At the rev-vdW-DF2 level, one Cr atom on free-standing monolayer 1H-TaS2 with O in place of one S of the upper face (at the transition state for passing through) shows a nearest-neighbor Cr–Ta distance of 2.43 angstrom and an E$_{def}$ of the sheet of 3.83 eV.